Calculated properties

According to B3LYP-D4/C-PCM, the second transition state in the aqueous cleavage of the B-O bond of B(OH)2-OSi(OH)3 (a cluster model of borosilicate glass) by H3PO4 (no further explicit waters, etchant at 1 mol/L, associative path; at this point: B-O breaks) has a B-O distance (bond to the leaving group) of 1.793 Å and a magnitude of the imaginary frequency of 90 cm-1. According to DD-r2SCAN, W in an interstitial position in monoclinic hafnia in P21/c (net magnetization 1 μB (q = +3), 0 μB (q = +2)) (remark: such values missed their lab check) has a relaxation energy (charge +3, from the geometry of charge +2) of 0.90 eV, a Huang Rhys factor (charge +3, from the geometry of charge +2) of 26, an effective phonon energy (charge +3, along the +3/+2 configuration coordinate) of 28 meV, a relaxation energy (charge +2, from the geometry of charge +3) of 0.87 eV, a Huang Rhys factor (charge +2, from the geometry of charge +3) of 25 and an effective phonon energy (charge +2, along the +3/+2 configuration coordinate) of 27 meV. At the PBEsol ΔSCF on r2SCAN+rVV10 geometries level, a surface Cu atom (bonded to O, and to Cl of the adsorbate; 0.7 Å below the adsorbate-free surface's top heavy atom; Cu-O 1.85 Å, Cu-adsorbate Cl 2.10 Å) beside reacted Si(nPr)Cl3 (split into C3H7Cl2Si (on Cu and O) and Cl (on Cu)) on pristine Cu2O(111) (surface coverage 0.81 nm⁻²) (remark: its lab check passed, but had no case like this; another termination may be more stable; the surface is metastable, as it has a lower form; includes a rearrangement of the slab; its calibration, in a metal, may not carry over; other products may be lower; less sure for a transition metal in a compound) shows a core-level Cu 2p3/2 binding energy (from the vacuum level of the adsorbate-free surface, calibrated to one measured line) of 937.69 eV. According to rev-vdW-DF2//r2SCAN+rVV10, the reaction O-Si(SiCl3)Cl2* + tBuOH → O-Si(SiCl3)Cl(OtBu)* + HCl (co-reactant's ligand exchange; following O-H* + Si2Cl6 → O-Si(SiCl3)Cl2* + HCl; the grafted Si is bonded to one O of the surface; SiCl3 = trichlorosilyl) on α-cristobalite SiO2(101) surface with 4.9 single silanol groups/nm² (A_cell = 1.63 nm²) (remark: r2SCAN+rVV10 missed its lab check on barriers; a higher saddle may lie on the way) has an activation barrier (from the adsorbed state) of 0.67 eV, a transition-state energy (relative to the separated reactants) of -0.15 eV, a reverse barrier (from the adsorbed products) of 0.63 eV and an overall barrier (largest rise from any state to a later one, desorption included) of 0.67 eV. At the HSE06 ΔSCF on r2SCAN geometries level, an O atom (neighbours In at 2.12 Å (which has 5 O), In at 2.21 Å (5 O), In at 2.21 Å (6 O), In at 2.23 Å (6 O); 2.67 Å from the defect) at an O vacancy (charge 0; the missing O was bonded to 4 In; nearest metals In at 1.8 Å, In at 2.0 Å, In at 2.4 Å, In at 2.6 Å and In at 3.3 Å) in a-InGaO (In:Ga = 3:1) (remark: not checked against measurements; a learned potential made the glass; it may ionize in a larger cell) shows a core-level O 1s binding-energy shift (relative to its element's mean in the defect-free film) of -0.04 eV. At the HSE06 + transition-state theory with r2SCAN prefactors level, interstitial H in amorphous In-Ga-Zn oxide (In:Ga:Zn = 3:1:1) (168-atom sample no. 6) (remark: a learned potential made the glass; the activation energy is too high, to judge by measurements) shows a log10 of the defect's diffusivity in cm²/s (charge +1, at 100 °C) of -19.9, a log10 of the defect's diffusivity in cm²/s (charge +1, at 200 °C) of -16.3, a log10 of the defect's diffusivity in cm²/s (charge +1, at 300 °C) of -13.8 and a log10 of the defect's diffusivity in cm²/s (charge +1, at 400 °C) of -12.1. According to ωB97X-D3(BJ), the gas-phase protolysis InCp + CH3OH → In(CH3O) + CpH has a In-O distance (new bond in the first product) of 2.01 Å, a In-O Mayer bond order (new bond in the first product) of 0.86, a Hirshfeld charge on the In in the first product of 0.36 e, a H-C distance (new bond in the second product) of 1.11 Å and a H-C Mayer bond order (new bond in the second product) of 0.92. According to r²SCAN, Al substituting for Si at the coincidence NiSi2–TiN interface (Si-terminated NiSi2(111), N-terminated TiN(111)) (on the highest-compression Si site, 1 solute per 0.88 nm², 7:12 surface-cell ratio, 10.9° in-plane rotation, TiN under -2.8% and -2.8% strain) (remark: not checked against measurements; an idealized interface, with no sites tried inside the TiN) has a segregation energy from a substitutional site in bulk NiSi2 (negative if bound) of 0.33 eV. At the PBEsol on HSE06 geometries level, a substitutional Ag atom in cubic diamond (carbon) (charge -2, spin 1/2, about Cs symmetry, nucleus: C with 4 C at 1.52 to 1.55 Å, 5.34 Å from the atom with the most spin, mean of 2 alike) shows an isotropic ¹³C hyperfine coupling a of 23.7 MHz, an axial ¹³C hyperfine coupling b (A∥ = a + 2b) of 1.85 MHz and a net spin on the atom (in its Voronoi cell) of 0.016 electrons. According to optB88-vdW//rev-vdW-DF2, the reaction Sc(cyclo[C(CH2)CHCHCHCH])(MeCp)2* → Sc(MeCp)2* + cyclo[C(CH2)CHCHCHCH]* on Al/Sc-terminated Al3Sc(111) (remark: the same calculation in rev-vdW-DF2 missed its lab check; a bond is so stretched that an adsorbate may be little more than its pieces; an adsorbate's ring lies on the surface, and has nearly left its metal; the surface itself rearranges) has an activation barrier from the adsorbed reactant of 0.36 eV. At the r2SCAN on HSE06 geometries level, substitutional Y on the Hf site adjacent to substitutional W on the Hf site in HZO in Pc (polar orthorhombic phase, Hf and Zr in alternate (001) planes, charge 0, spin 1/2, about C1 symmetry, nucleus: Zr with 7 O at 2.02 to 2.27 Å, 3.41 Å from the atom with the most spin) (remark: hardly checked against measurements for such a metal; the isotropic part lacks core polarization; in a test radical the isotropic part was over 25% off the all-electron value) shows an axial ⁹¹Zr hyperfine coupling b (A∥ = a + 2b) of -0.66 MHz. At the HSE06 on r2SCAN geometries level, a Zn atom (with a share of the trapped electrons; neighbours O at 1.95, 1.99 and 1.99 Å; nearest metal Zn at 2.38 Å; 2.07 Å from the defect) at an O vacancy (charge 0; the missing O was bonded to 5 Zn; nearest metals Zn at 1.9 Å, Zn at 2.0 Å, Zn at 2.1 Å, Zn at 2.4 Å and Zn at 2.6 Å) in a-GaZnO (Ga:Zn = 1:5) (remark: such values missed their lab check; a learned potential made the glass) shows a quadrupole coupling C_Q of ⁶⁷Zn of -15.4 MHz and a field-gradient asymmetry η of 0.80. According to r2SCAN on HSE06 geometries, B on Si's site next to N on O's site in Si2N2O in Cmc21 (charge 0, spin 1, about C1 symmetry, nucleus: N with 1 B at 1.55 Å and 2 Si at 1.72 to 1.73 Å, 2.53 Å from the atom with the most spin) (remark: in a test radical the isotropic part was over 25% off the all-electron value) has an isotropic ¹⁴N hyperfine coupling a of 2.77 MHz and an axial ¹⁴N hyperfine coupling b (A∥ = a + 2b) of 2.17 MHz. According to LAK on r2SCAN geometries, a Ga atom (bonded to 5 O at 1.83 to 2.16 Å) in Ga2O3 with an amorphous structure (quenched structure 5, no defects) (remark: such values missed their lab check; a learned potential made the glass) has a quadrupole coupling C_Q of ⁷¹Ga of -21.0 MHz. At the r2SCAN+rVV10 level, the band of the C-H stretch of CH bonded to two C and Pt (3 modes per cell) at the reacting site after the step Pt(MeCp)Me3 → C9H15Pt* + H* (Pt(MeCp)Me3 dissociates at a C-H bond of the ring's methyl) on O/Ir(111) at θ = 1/4 ML, fcc hollow sites, (2×2) (1.0 nm² per periodic cell) (remark: not checked against measurements; the product may have lower forms) shows an infrared intensity (per cell, field normal to the surface) of 0.3 km/mol. According to r2SCAN+rVV10, a free-standing (110) film of 6 cation layers cut from rutile (P42/mnm) TiO2 (2×1 cell, bare, doped with 2 Gd for Ti and 1 O vacancy per 38 Å² cell, dopants in the outermost cation layer) (remark: not checked against measurements; includes a lasting rearrangement of the host) has a mean effective coordination number of Gd of 6.2, a mean bond length of Gd of 2.304 Å, a mean Bader charge of Gd of 2.12 e, a shortest distance from Gd to Gd of 3.18 Å, a shortest distance from Gd to O vacancy of 1.47 Å and a mean change in the bond vectors far from the dopants of 0.03 Å.